Computed values

rev-vdW-DF2 gives ordered ScAs<sub>0.5</sub>Sb<sub>0.5</sub> (space group C2/m, no. 12) a DOS near E<sub>F</sub> (about ±0.4 eV) of 0.218 states/eV per atom.
HSE predicts that the RbAuTe(11-20) surface (space group P6<sub>3</sub>/mmc, no. 194) (4.7 Å thin film) (remark: doubtful: it includes the strain energy of another functional's geometry) has a surface energy of 0.12 J/m2.
B1WC gives a strontium atom occupying a cesium lattice site in CsCl<sub>2</sub> (space group I4/mmm, no. 139) (site fraction 1/10) a theoretical largest gap near E<sub>F</sub> of 2.233 eV, a theoretical energy gap between occupied and unoccupied states of 2.233 eV, a net spin magnetization integrated over the cell of 1 μB and a largest atomic spin magnetic moment of 0.393 μB.
r2SCAN+D4 predicts that neutral gold on the gallium site in SrMg<sub>2</sub>AuGa (space group I4mm, no. 107) (supercell of 25 atoms) has a DOS near E<sub>F</sub> (about ±0.4 eV) of 0.505 states/eV per atom.
r²SCAN predicts that a lead atom occupying a silver lattice site (13-fold site) in Ag<sub>2</sub>Sn (space group P-62m, no. 189) (site fraction 1/18) (remark: doubtful: the cells may differ in a second way, such as a distortion that only some of them made, so their differences needn't come from the stated change) has a substitution energy of 0.44 eV.
vdW-DF predicts that As substituting for Te in MgTe (space group R-3m) (1 in 14) (remark: doubtful: it includes the strain energy of another functional's geometry) has a substitution energy of 1.74 eV.
HISS predicts that a neutral hafnium vacancy in Hf<sub>2</sub>MnCo<sub>3</sub> (space group R-3m, no. 166) (supercell of 24 atoms) has a DOS near E<sub>F</sub> (about ±0.4 eV) of 0.376 states/eV per atom, a spin polarization P close to the Fermi level of 7.30 %, a net spin magnetization integrated over the cell of 25.58 μB and a largest atomic spin magnetic moment of 3.628 μB.
HSE gives a neutral niobium vacancy (site 3 of 4) in Ta<sub>2</sub>Nb<sub>4</sub>C<sub>3</sub> (space group Cm, no. 8) (27-atom cell, chemical potentials of the pure elements) (remark: doubtful: it includes the strain energy of another functional's geometry) a ΔE<sub>f</sub> of 5.64 eV.
LDA predicts that Y6MoSb2 (space group P-62m) has a DOS near E<sub>F</sub> (about ±0.2 eV) of 0.777 states/eV per atom.
GGA-PBEsol predicts that a cadmium atom occupying an aluminum lattice site (site 2 of 2) in In<sub>4</sub>Al<sub>2</sub>NP<sub>5</sub> (space group Pm, no. 6) (site fraction 1/4) has a substitution energy of 1.75 eV.
N12-SX gives GdYNb<sub>2</sub>O<sub>8</sub> (space group I-4m2, no. 119) a theoretical band-gap energy of 5.68 eV.
r²SCAN predicts that a nickel atom occupying a germanium lattice site (site 2 of 2) in C40 TaGe<sub>2</sub> (16.7% Ni doping) has a DOS near E<sub>F</sub> (about ±0.4 eV) of 0.554 states/eV per atom.
GGA-PBEsol predicts that a tungsten atom occupying a gallium lattice site in chalcopyrite AgGaS<sub>2</sub> (space group I-42d, no. 122) (site fraction 1/10) has a net spin magnetization integrated over the cell of 1 μB and a largest atomic spin magnetic moment of 0.462 μB.
HISS predicts that AuBiOS (space group Cmme) has a DOS near E<sub>F</sub> (about ±0.4 eV) of 0.013 states/eV per atom.
r2SCAN-L gives a neutral interstitial boron atom in Zr<sub>6</sub>CoAs<sub>2</sub> (space group P31m, no. 157) (supercell of 27 atoms) a DOS near E<sub>F</sub> (about ±0.4 eV) of 0.722 states/eV per atom.
HSE gives a hafnium atom occupying a niobium lattice site in NbAu<sub>2</sub> (space group P6/mmm, no. 191) (site fraction 1/9) a DOS near E<sub>F</sub> (about ±0.4 eV) of 0.265 states/eV per atom.
r²SCAN gives the InAl<sub>3</sub>PAs<sub>3</sub>(11-20) surface (space group R3m, no. 160) (10.1 Å thin film) an electron affinity χ of 4.32 eV.
v2-sregTM predicts that a (100) film of FeCo2Pt (about 7 Å thick, with Ru for the outermost Fe) has a theoretical band-gap energy of 0.00 eV.
r²SCAN gives a neutral Te vacancy in Mg2CdTeO6 (space group R3) (40-atom cell, from the pure elements) a ΔE<sub>f</sub> of 12.52 eV.
HLE16 gives Mg<sub>8</sub>S<sub>6</sub>TeSe (space group I-42m, no. 121) an electron effective mass m* of 0.36 m_0.
r²SCAN predicts that a zinc atom occupying a platinum lattice site (next to 2 Al, 4 Pt, 4 Sc and 1 Si) in Sc<sub>2</sub>Pt<sub>4</sub>AlSi (space group Amm2, no. 38) (site fraction 1/24) has a substitution energy of 1.35 eV.
HSE gives tetragonal SiS<sub>2</sub> a C44 of 32.87 GPa, a ν<sub>H</sub> of 0.200, a v<sub>L</sub> (polycrystal) of 4.982 km/s, a transverse sound velocity v<sub>t</sub> of the polycrystalline aggregate of 3.052 km/s and a Θ<sub>D</sub> (elastic) of 355.4 K.
r²SCAN predicts that Sr<sub>2</sub>Sb<sub>2</sub>O<sub>2</sub>S<sub>3</sub> (space group C2/m, no. 12) has a ΔE<sub>f</sub> of -1.73 eV atom⁻¹.
r2SCAN+D3(BJ)-ATM gives an arsenic atom occupying a carbon lattice site (site 2 of 2) in 4H-SiC (space group P6<sub>3</sub>mc, no. 186) (site fraction 1/36) (remark: doubtful: the cell isn't fully relaxed) a substitution energy of 4.61 eV.